Computed values

Calculations on La in solid solution in RuSi (ruthenium monosilicide) [Pm3̄m] (element-rich limits at μ_i = μ_i(pure element) or where a vacancy formation energy reaches zero, other compounds neglected) with RPBE on r2SCAN geometries (remark: the same calculation in r2SCAN missed its lab check) yield an activation energy for Si-vacancy-mediated diffusion at equilibrium under Ru-rich conditions, referenced to the most stable site of 1.29 eV and an equilibrium E_a for Si-vacancy-assisted diffusion from the ground-state site, Si-rich of 1.76 eV.
With r2SCAN meta-GGA, we obtain for Na in solid solution in IrSi (iridium monosilicide) [Pnma] (element-rich limits at μ_i = μ_i(pure element) or where a vacancy formation energy reaches zero, other compounds neglected) (remark: this method missed its lab check; may not be converged with the cell's size; this route is in doubt) an activation energy for Si-vacancy-mediated diffusion at equilibrium under Ir-rich conditions, referenced to the most stable site of 2.87 eV and an equilibrium E_a for Si-vacancy-assisted diffusion from the ground-state site, Si-rich of 7.08 eV.
With optB86b-vdW on r2SCAN geometries, we obtain for dissolved La in RhSi [Pnma] (rich limits set by the pure elements or spontaneous vacancies, ignoring other compounds) (remark: the same calculation in r2SCAN missed its lab check; may not be converged with the cell's size; this route is in doubt) an activation energy for Si-vacancy-mediated diffusion at equilibrium under Rh-rich conditions, referenced to the most stable site of 1.67 eV and an equilibrium E_a for Si-vacancy-assisted diffusion from the ground-state site, Si-rich of 4.37 eV.
Calculations on dissolved Ca in CoSi2 [Fm-3m] (rich limits set by the pure elements or spontaneous vacancies, ignoring other compounds) with PBEsol on r2SCAN geometries (remark: the same calculation in r2SCAN missed its lab check; this route is in doubt) yield an activation energy for Si-vacancy-mediated diffusion at equilibrium under Co-rich conditions, referenced to the most stable site of 1.86 eV and an equilibrium E_a for Si-vacancy-assisted diffusion from the ground-state site, Si-rich of 2.73 eV.
Calculations on Au in solid solution in NbSi₂ (niobium disilicide) [P6₂22] (element-rich limits at μ_i = μ_i(pure element) or where a vacancy formation energy reaches zero, other compounds neglected) with r2SCAN meta-GGA (remark: this method missed its lab check) yield an activation energy for Si-vacancy-mediated diffusion at equilibrium under Nb-rich conditions, referenced to the most stable site of 2.29 eV and an equilibrium E_a for Si-vacancy-assisted diffusion from the ground-state site, Si-rich of 3.09 eV.
With r2SCAN meta-GGA, we obtain for dissolved Ag in TiSi2 [Cmcm] (rich limits set by the pure elements or spontaneous vacancies, ignoring other compounds) (remark: this method missed its lab check) an activation energy for Si-vacancy-mediated diffusion at equilibrium under Ti-rich conditions, referenced to the most stable site of 1.04 eV and an equilibrium E_a for Si-vacancy-assisted diffusion from the ground-state site, Si-rich of 1.75 eV.
Calculations on Mg in solid solution in ZrSi₂ (zirconium disilicide) [Cmcm] (element-rich limits at μ_i = μ_i(pure element) or where a vacancy formation energy reaches zero, other compounds neglected) with RPBE on r2SCAN geometries (remark: the same calculation in r2SCAN missed its lab check) yield an activation energy for Si-vacancy-mediated diffusion at equilibrium under Zr-rich conditions, referenced to the most stable site of 1.16 eV and an equilibrium E_a for Si-vacancy-assisted diffusion from the ground-state site, Si-rich of 1.99 eV.